At the LAK on r2SCAN geometries level, a Zn atom (with a share of the trapped electrons; neighbours O at 2.01, 2.16 and 2.20 Å; nearest metal Zn at 2.39 Å; 2.74 Å from the defect) at interstitial H (charge -1; as a hydroxyl; nearest metals Zn at 2.3 Å, Zn at 2.5 Å, Ga at 2.6 Å, Ga at 2.6 Å and Zn at 2.7 Å) in amorphous indium gallium zinc oxide with an atomic ratio of In:Ga:Zn = 1:3:6 (remark: such values missed their lab check; a learned potential made the glass; it may ionize in a larger cell; metals trap two of the electrons, and in HSE06 such forms are almost never as stable as charge +1) shows a ⁶⁷Zn quadrupolar coupling constant C_Q of 25.5 MHz and an EFG tensor asymmetry of 0.79. At the LAK on r2SCAN geometries level, a Zn atom (neighbours O at 1.90, 1.94, 1.98 and 2.11 Å; nearest metal Zn at 2.92 Å; 2.33 Å from the defect) at interstitial H (charge +1; as a hydroxyl; nearest metals Zn at 2.3 Å, Zn at 2.4 Å, Zn at 2.4 Å, Ga at 2.6 Å and Zn at 3.1 Å) in amorphous Ga-Zn oxide (Ga:Zn = 1:5) (remark: such values missed their lab check; a learned potential made the glass; includes a lasting rearrangement of the glass) shows a ⁶⁷Zn quadrupolar coupling constant C_Q of 22.1 MHz and an EFG tensor asymmetry of 0.75. At the HSE06 on r2SCAN geometries level, a Zn atom (bonded to 4 O; 2.54 Å from the defect) at interstitial H (charge -1; as a hydroxyl; nearest metals Zn at 2.3 Å, Zn at 2.5 Å, Zn at 2.5 Å, Zn at 2.6 Å and Zn at 2.9 Å) in amorphous indium gallium zinc oxide with an atomic ratio of In:Ga:Zn = 1:1:4 (remark: such values missed their lab check; a learned potential made the glass; metals trap two of the electrons, and in HSE06 such forms are almost never as stable as charge +1; includes a lasting rearrangement of the glass) shows a ⁶⁷Zn quadrupolar coupling constant C_Q of -10.2 MHz. At the HSE06 on r2SCAN geometries level, a Zn atom (bonded to 4 O; 3.07 Å from the defect) at an O vacancy holding one H (charge +1; as H on metal; the missing O was bonded to 1 In, 1 Ga and 1 Zn; nearest metals Zn at 1.9 Å, In at 2.2 Å, In at 3.0 Å, Zn at 3.1 Å and Zn at 3.1 Å) in amorphous In-Ga-Zn oxide (In:Ga:Zn = 2:1:3) (remark: such values missed their lab check; a learned potential made the glass; includes a lasting rearrangement of the glass; the sign means little, as η is near 1) shows a ⁶⁷Zn quadrupolar coupling constant C_Q of -20.0 MHz. At the HSE06 on r2SCAN geometries level, a Zn atom (bonded to 4 O; 2.09 Å from the defect) at an O vacancy (charge +2; the missing O was bonded to 4 Zn; nearest metals Zn at 2.0 Å, Zn at 2.1 Å, Zn at 2.1 Å, Zn at 2.3 Å and Ga at 3.3 Å) in amorphous indium gallium zinc oxide with an atomic ratio of In:Ga:Zn = 5:1:6 (remark: such values missed their lab check; a learned potential made the glass) shows a ⁶⁷Zn quadrupolar coupling constant C_Q of 27.8 MHz. According to LAK on r2SCAN geometries, a Zn atom (bonded to 5 O; to 4 O without the defect; 3.97 Å from the defect) at an O vacancy (charge +2; the missing O was bonded to 2 Ga and 1 Zn; nearest metals Ga at 2.0 Å, Ga at 2.1 Å, Zn at 2.5 Å, Ga at 3.3 Å and Ga at 3.4 Å) in amorphous GaZnO_x (Ga/Zn = 1/1) (remark: such values missed their lab check; a learned potential made the glass) has a ⁶⁷Zn quadrupolar coupling constant C_Q of -26.3 MHz. According to LAK on r2SCAN geometries, a Zn atom (bonded to 4 O; 3.24 Å from the defect) (the higher in coupling of 2 such) at an O vacancy with one H 2.2 Å away (charge -1; as H on metal; the missing O was bonded to 1 In and 3 Zn; the metals nearest to the vacant site are Zn at 1.6 Å, In at 1.9 Å, Zn at 2.1 Å, Zn at 2.2 Å and Zn at 3.2 Å) in amorphous InZnO_x (In/Zn = 1/3) (remark: such values missed their lab check; a learned potential made the glass; the structure isn't a minimum in HSE06; it may ionize in a larger cell; metals trap two of the electrons, and in HSE06 such forms are almost never as stable as charge +1) has a ⁶⁷Zn quadrupolar coupling constant C_Q of -18.7 MHz. At the LAK on r2SCAN geometries level, a Zn atom (bonded to 4 O; 3.63 Å from the defect) at interstitial H (charge -1; as a hydroxyl; nearest metals Zn at 2.5 Å, In at 2.8 Å, In at 3.0 Å, In at 3.1 Å and Zn at 3.2 Å) in amorphous indium gallium zinc oxide with an atomic ratio of In:Ga:Zn = 2:1:2 (remark: such values missed their lab check; a learned potential made the glass; metals trap two of the electrons, and in HSE06 such forms are almost never as stable as charge +1) shows a ⁶⁷Zn quadrupolar coupling constant C_Q of -16.9 MHz. According to r²SCAN, a Zn atom (bonded to 4 O; 2.37 Å from the defect) at interstitial H (charge -1; as a hydroxyl; nearest metals Zn at 2.4 Å, Ga at 2.4 Å, Ga at 2.4 Å, Zn at 2.5 Å and Ga at 2.6 Å) in amorphous GaZnO_x (Ga/Zn = 2/1) (remark: such values missed their lab check; a learned potential made the glass; metals trap two of the electrons; includes a lasting rearrangement of the glass) has a ⁶⁷Zn quadrupolar coupling constant C_Q of -34.1 MHz and an EFG tensor asymmetry of 0.85. According to LAK on r2SCAN geometries, a Zn atom (bonded to 4 O at 1.94 to 2.01 Å) (the lower in coupling of 2 such) in amorphous InZnO_x (In/Zn = 1/5) (sample 6, generated by quenching, no defect introduced) (remark: such values missed their lab check; a learned potential made the glass; the sign means little, as η is near 1) has a ⁶⁷Zn quadrupolar coupling constant C_Q of -12.5 MHz. According to LAK on r2SCAN geometries, a Zn atom (bonded to 3 O at 1.84 to 2.01 Å) in amorphous GaZnO_x (Ga/Zn = 1/2) (sample 7, generated by quenching, no defect introduced) (remark: such values missed their lab check; a learned potential made the glass) has a ⁶⁷Zn quadrupolar coupling constant C_Q of 53.8 MHz. At the r²SCAN level, a Zn atom (with a share of the trapped electrons; neighbours O at 1.90, 1.94 and 1.99 Å; nearest metal In at 2.54 Å; 2.31 Å from the defect) at interstitial H (charge -1; as a hydroxyl; nearest metals Zn at 2.3 Å, Zn at 2.5 Å, In at 2.6 Å, In at 2.6 Å and In at 2.8 Å) in amorphous InZnO_x (In/Zn = 1/2) (remark: such values missed their lab check; a learned potential made the glass; it may ionize in a larger cell; metals trap two of the electrons, and in HSE06 such forms are almost never as stable as charge +1; includes a lasting rearrangement of the glass) shows a ⁶⁷Zn quadrupolar coupling constant C_Q of -13.6 MHz and an EFG tensor asymmetry of 0.66. According to HSE06 on r2SCAN geometries, a Zn atom (bonded to 4 O; to 5 O without the defect; 2.64 Å from the defect) at an O vacancy (charge 0; the missing O was bonded to 3 In and 1 Zn; nearest metals In at 1.2 Å, In at 2.2 Å, In at 2.4 Å, Zn at 2.6 Å and In at 3.6 Å) in amorphous In-Zn oxide (In:Zn = 2:1) (remark: such values missed their lab check; a learned potential made the glass; it may ionize in a larger cell) has a ⁶⁷Zn quadrupolar coupling constant C_Q of 28.3 MHz. At the r²SCAN level, a Zn atom (bonded to 4 O; 3.35 Å from the defect) at an O vacancy holding one H (charge -1; as H on metal; the missing O was bonded to 3 Ga; nearest metals Ga at 1.5 Å, Ga at 1.5 Å, Ga at 1.8 Å, Ga at 3.3 Å and Ga at 3.5 Å) in amorphous Ga-Zn oxide (Ga:Zn = 5:1) (remark: such values missed their lab check; a learned potential made the glass; metals trap two of the electrons) shows a ⁶⁷Zn quadrupolar coupling constant C_Q of 13.2 MHz and an EFG tensor asymmetry of 0.65. At the LAK on r2SCAN geometries level, a Zn atom (bonded to 3 O; to 4 O without the defect; 2.86 Å from the defect) at an O vacancy (charge +2; the missing O was bonded to 1 In, 2 Ga and 1 Zn; nearest metals In at 2.3 Å, Ga at 2.3 Å, Ga at 2.4 Å, Zn at 2.9 Å and Ga at 3.0 Å) in amorphous indium gallium zinc oxide with an atomic ratio of In:Ga:Zn = 3:2:1 (remark: such values missed their lab check; a learned potential made the glass) shows a ⁶⁷Zn quadrupolar coupling constant C_Q of 45.1 MHz. According to LAK on r2SCAN geometries, a Zn atom (bonded to 3 O at 1.88 to 1.95 Å) in amorphous InGaZnO4 (cooled at 3 K/ps) (defect-free, quenched sample 6) (remark: such values missed their lab check; a learned potential made the glass) has a ⁶⁷Zn quadrupolar coupling constant C_Q of 54.6 MHz. According to r²SCAN, a Zn atom (bonded to 4 O; 3.97 Å from the defect) at an O vacancy (charge +2; the missing O was bonded to 3 In and 1 Ga; nearest metals In at 2.2 Å, In at 2.3 Å, Ga at 2.4 Å, In at 2.5 Å and In at 3.3 Å) in amorphous indium gallium zinc oxide with an atomic ratio of In:Ga:Zn = 2:1:1 (remark: such values missed their lab check; a learned potential made the glass) has a ⁶⁷Zn quadrupolar coupling constant C_Q of 25.6 MHz and an EFG tensor asymmetry of 0.16. At the r²SCAN level, a Zn atom (bonded to 3 O; to 4 O without the defect; 1.83 Å from the defect) at an O vacancy (charge 0; the missing O was bonded to 2 In and 2 Zn; nearest metals Zn at 1.8 Å, In at 1.9 Å, Zn at 2.1 Å, In at 2.4 Å and Ga at 3.4 Å) in amorphous indium gallium zinc oxide with an atomic ratio of In:Ga:Zn = 4:2:3 (remark: such values missed their lab check; a learned potential made the glass) shows a ⁶⁷Zn quadrupolar coupling constant C_Q of -13.0 MHz and an EFG tensor asymmetry of 0.28. At the r²SCAN level, a Zn atom (neighbours O at 1.87, 1.92, 1.97 and 2.30 Å; nearest metal Ga at 2.87 Å; 2.61 Å from the defect) at an O vacancy (charge +2; the missing O was bonded to 2 Ga and 1 Zn; nearest metals Ga at 1.9 Å, Zn at 2.6 Å, Ga at 2.6 Å, Ga at 3.3 Å and Zn at 3.4 Å) in amorphous indium gallium zinc oxide with an atomic ratio of In:Ga:Zn = 1:3:2 (remark: such values missed their lab check; a learned potential made the glass) shows a ⁶⁷Zn quadrupolar coupling constant C_Q of 33.3 MHz and an EFG tensor asymmetry of 0.60. According to LAK on r2SCAN geometries, a Zn atom (with a share of the trapped electrons; neighbours O at 1.95, 1.98 and 2.05 Å; nearest metal In at 2.64 Å; 1.61 Å from the defect) at an O vacancy (charge 0; the missing O was bonded to 3 In and 1 Zn; nearest metals Zn at 1.6 Å, In at 2.0 Å, In at 2.0 Å, In at 2.9 Å and In at 3.1 Å) in amorphous InZnO_x (In/Zn = 1/1) (remark: such values missed their lab check; a learned potential made the glass) has a ⁶⁷Zn quadrupolar coupling constant C_Q of 11.8 MHz and an EFG tensor asymmetry of 0.51. At the r²SCAN level, a Zn atom (bonded to 4 O; 2.87 Å from the defect) at an O vacancy (charge +2; the missing O was bonded to 2 In and 1 Zn; nearest metals In at 2.3 Å, Zn at 2.4 Å, In at 2.6 Å, Zn at 2.9 Å and In at 3.1 Å) in amorphous In-Ga-Zn oxide (In:Ga:Zn = 4:1:1) (remark: such values missed their lab check; a learned potential made the glass) shows a ⁶⁷Zn quadrupolar coupling constant C_Q of 10.6 MHz and an EFG tensor asymmetry of 0.20. At the r²SCAN level, a Zn atom (bonded to 3 O and 1 H; to 4 O without the defect; 1.67 Å from the defect) at an O vacancy holding one H (charge -1; as H on metal; the missing O was bonded to 1 In, 1 Ga and 1 Zn; nearest metals Zn at 1.7 Å, Ga at 1.9 Å, In at 2.6 Å, Ga at 3.0 Å and Ga at 3.4 Å) in amorphous indium gallium zinc oxide with an atomic ratio of In:Ga:Zn = 1:2:1 (remark: such values missed their lab check; a learned potential made the glass; it may ionize in a larger cell; metals trap two of the electrons, and in HSE06 such forms are almost never as stable as charge +1) shows a ⁶⁷Zn quadrupolar coupling constant C_Q of -10.3 MHz and an EFG tensor asymmetry of 0.36. At the r²SCAN level, a Zn atom (bonded to 4 O; 3.83 Å from the defect) at interstitial H (charge +1; as a hydroxyl; nearest metals In at 2.5 Å, Ga at 2.5 Å, In at 2.6 Å, In at 2.7 Å and Zn at 2.8 Å) in amorphous indium gallium zinc oxide with an atomic ratio of In:Ga:Zn = 3:1:2 (remark: such values missed their lab check; a learned potential made the glass; the sign means little, as η is near 1) shows a ⁶⁷Zn quadrupolar coupling constant C_Q of -18.3 MHz and an EFG tensor asymmetry of 1.